Hf₅Bi₄ [#87], biaxial ε∥ = +1.6%, (001) plane; MACE-MPA-0 (machine-learned potential); volume: 26.4 Å³/atom
Pd₇Au₂ [#162]; SevenNet-l3i5 (machine-learned potential) (remark: without LO-TO splitting); top optical phonon: 165 cm-1
Hg₃ZnTe₄ [#38]; r²SCAN; volume: 33.8 Å³/atom
MgHg3S4 [R3m], +4.5% biaxial strain in the (11-20) plane, other dimensions held; PBEsol; calculated band gap: 0.00 eV
KNaMnH₆ [#129]; DSH; calculated band gap: 4.78 eV
Ba₅SrLa₂Zn₈ [#139]; PBEsol (remark: doubtful); density of states within about 0.4 eV of the Fermi level: 0.817 states/eV per atom
AlSiO₃ [#162], under uniaxial strain of +1% in the [11̄00] direction; HSE06; calculated band gap: 6.78 eV
ScSb₂O₄Cl [#123]; r²SCAN; calculated smallest direct gap: 1.903 eV